Simulation summary

According to DFT (LDA), SnCdGeO5 in #15 (remark: doubtful) has a mh* (harmonic average over directions) of 4.472 m_0.
At the WC level, CdNaKS2 in #119 shows a mh* (harmonic average over directions) of 0.718 m_0.
At the DFT (PBEsol) level, Be3Ba3As2PH3 in #146 shows a mh* (harmonic average over directions) of 4.714 m_0, a GH of 46.04 GPa, a Young's modulus (Voigt–Reuss–Hill average) of 110.1 GPa, a highest Gamma-point phonon wavenumber of the calculated cell of 1477 1/cm, a mixing energy relative to BaBePH and BaBeAsH in the P3m1 structure of -0.087 meV per atom and a Poisson's ratio (Voigt–Reuss–Hill average) of 0.196.
At the WC level, Mg2Na2AsSb in #99 shows a mh* (harmonic average over directions) of 0.439 m_0.
At the TASK level, SnPbYI7 in Cm shows a mh* (harmonic average over directions) of 1.707 m_0.
According to SG4, AlGa3In2P6 in #115 has a mh* (harmonic average over directions) of 0.219 m_0, a GH of 41.99 GPa, a Young's modulus (Voigt–Reuss–Hill average) of 107.2 GPa, a C11 of 144.4 GPa and a C12 of 33.74 GPa.
According to DFT (PBEsol), Na2CaSiSTe3 in #8 has a mh* (harmonic average over directions) of 0.505 m_0, a GH of 7.68 GPa, a Young's modulus (Voigt–Reuss–Hill average) of 20.89 GPa, a Poisson's ratio (Voigt–Reuss–Hill average) of 0.359 and a longitudinal acoustic velocity (polycrystalline average) of 2.957 km/s.
At the mBEEF level, MgCaSbI in #166 shows a mh* (harmonic average over directions) of 0.468 m_0.